Calculated properties

r2SCAN+rVV10 run on Hf₂Zr₂FeCoNi₂ (space group No. 38), 1/1 superlattice finished: formation energy = -0.26 eV/atom
rev-vdW-DF2 run on ZrI₂Cl (space group No. 40) (remark: doubtful) finished: density of states within about 0.4 eV of the Fermi level = 0.603 states/eV per atom
MACE-MPA-0 (machine-learned potential) run on NbRuCoAl (space group F-43m) finished: volume = 14.1 Å³/atom
HISS run on TiHfCN (space group No. 12) finished: calculated band gap = 0.00 eV
MACE-MPA-0 (machine-learned potential) run on BaSrMg₂O₈ (space group No. 5), 2/2 superlattice finished: formation energy = -1.76 eV/atom
GGA-PBEsol run on BaCo₃Pb₂ (space group No. 191) finished: density = 10.26 g/cm³, mean distance to the nearest neighbour = 2.735 Å, lattice constant a = 5.862 Å, lattice constant c = 3.962 Å, mean distance from Co to its 8 nearest neighbours = 2.768 Å
HSE06 run on Na₂SrS₂ (space group No. 164) finished: formation energy = -1.60 eV/atom
HSE06 run on SrPd₂GaSi (space group No. 129) finished: volume = 19.3 Å³/atom
MACE-MPA-0 (machine-learned potential) run on ScCoBC (space group No. 25), 3/3 superlattice finished: formation energy = -0.34 eV/atom
MACE-MPA-0 (machine-learned potential) run on YbPtPb₂ (space group No. 123) finished: shear modulus (Hill average) = 14.44 GPa, Young's modulus (Hill average) = 39.84 GPa, elastic constant C11 = 73.46 GPa, elastic constant C12 = 60.26 GPa, elastic constant C13 = 41.14 GPa, elastic constant C33 = 69.41 GPa
HSE06 run on VCoNiSi₃ (space group No. 160) finished: calculated band gap = 0.72 eV
rMS-RPBEl run on Co₄NiAg (space group No. 38) (remark: doubtful: it includes the strain energy of another functional's geometry) finished: formation energy = 0.17 eV/atom